Calculations on holes in monoclinic Mg<sub>3</sub>Se<sub>2</sub>Te (space group Cc) with r2SCAN + spin-orbit coupling yield a S (300 K, doping 1e+18 cm⁻³) of 591 uV/K, a S (300 K, doping 1e+19 cm⁻³) of 395 uV/K, a S (300 K, doping 1e+20 cm⁻³) of 215 uV/K and a S (300 K, doping 1e+21 cm⁻³) of 74 uV/K.
Calculations on conduction electrons in triclinic GaInSe<sub>2</sub>Te<sub>2</sub>Zn (space group P1) with HSE06 + spin-orbit coupling yield a S (300 K, doping 1e+18 cm⁻³) of -264 uV/K, a S (300 K, doping 1e+19 cm⁻³) of -100 uV/K and a S (300 K, doping 1e+20 cm⁻³) of -57 uV/K.
Calculations on electrons in Na2CaP2O7 (space group P-1) with HSE06 + spin-orbit coupling yield a S (300 K, doping 1e+18 cm⁻³) of -412 uV/K, a S (300 K, doping 1e+19 cm⁻³) of -220 uV/K and a S (300 K, doping 1e+20 cm⁻³) of -72 uV/K.
With HSE06 + spin-orbit coupling, we obtain for conduction electrons in monoclinic Cu<sub>2</sub>GeHgS<sub>2</sub>Se<sub>2</sub> (space group C2) a S (300 K, doping 1e+18 cm⁻³) of -216 uV/K, a S (300 K, doping 1e+19 cm⁻³) of -71 uV/K and a S (300 K, doping 1e+20 cm⁻³) of -33 uV/K.
Calculations on conduction electrons in orthorhombic Cs<sub>2</sub>F<sub>4</sub>OTe (space group Cmcm) with HSE06 + spin-orbit coupling yield a S (300 K, doping 1e+18 cm⁻³) of -684 uV/K, a S (300 K, doping 1e+19 cm⁻³) of -486 uV/K, a S (300 K, doping 1e+20 cm⁻³) of -290 uV/K and a S (300 K, doping 1e+21 cm⁻³) of -114 uV/K.
Calculations on holes in rhombohedral ordered Ba<sub>3</sub>As<sub>0.5</sub>P<sub>1.5</sub> (space group R3) with r2SCAN + spin-orbit coupling (remark: The undoped crystal's own electrons and holes change the coefficient by 10 μV/K or more up to 10¹⁸ per cm³ at 900 K, and the second set's often at heavier doping and lower temperature too. Those values hang on the gap, and on giving electrons and holes the same relaxation time. r2SCAN usually makes a gap too narrow. HSE06 gives these bands a gap of 1.43 eV) yield a S (300 K, doping 1e+18 cm⁻³) of 706 uV/K, a S (300 K, doping 1e+19 cm⁻³) of 507 uV/K, a S (300 K, doping 1e+20 cm⁻³) of 310 uV/K and a S (300 K, doping 1e+21 cm⁻³) of 121 uV/K.
Calculations on holes in rock-salt SrTe (space group Fm-3m) with r2SCAN + spin-orbit coupling yield a S (300 K, doping 1e+18 cm⁻³) of 464 uV/K, a S (300 K, doping 1e+19 cm⁻³) of 270 uV/K, a S (300 K, doping 1e+20 cm⁻³) of 104 uV/K and a S (300 K, doping 1e+21 cm⁻³) of 29 uV/K.
With r2SCAN + spin-orbit coupling, we obtain for electrons in Bi2P4O13 (space group C2/c) a S (300 K, doping 1e+18 cm⁻³) of -668 uV/K, a S (300 K, doping 1e+19 cm⁻³) of -470 uV/K, a S (300 K, doping 1e+20 cm⁻³) of -271 uV/K and a S (300 K, doping 1e+21 cm⁻³) of -70 uV/K.
Calculations on holes in triclinic AgBi<sub>3</sub>O<sub>10</sub>P<sub>2</sub> (space group P1) with r2SCAN + spin-orbit coupling yield a S (300 K, doping 1e+18 cm⁻³) of 677 uV/K, a S (300 K, doping 1e+19 cm⁻³) of 479 uV/K, a S (300 K, doping 1e+20 cm⁻³) of 285 uV/K and a S (300 K, doping 1e+21 cm⁻³) of 110 uV/K.
Calculations on conduction electrons in orthorhombic ClGaTe (space group Pnnm) with HSE06 + spin-orbit coupling yield a S (300 K, doping 1e+18 cm⁻³) of -564 uV/K, a S (300 K, doping 1e+19 cm⁻³) of -367 uV/K, a S (300 K, doping 1e+20 cm⁻³) of -182 uV/K and a S (300 K, doping 1e+21 cm⁻³) of -51 uV/K.
With HSE06 + spin-orbit coupling, we obtain for conduction electrons in alpha-cristobalite GaO<sub>4</sub>P a S (300 K, doping 1e+18 cm⁻³) of -411 uV/K, a S (300 K, doping 1e+19 cm⁻³) of -219 uV/K and a S (300 K, doping 1e+20 cm⁻³) of -71 uV/K.
With r2SCAN + spin-orbit coupling, we obtain for conduction electrons in monoclinic NdNbO<sub>4</sub> (neodymium niobium oxide) (space group C2/c) a S (300 K, doping 1e+18 cm⁻³) of -605 uV/K, a S (300 K, doping 1e+19 cm⁻³) of -410 uV/K, a S (300 K, doping 1e+20 cm⁻³) of -234 uV/K and a S (300 K, doping 1e+21 cm⁻³) of -101 uV/K.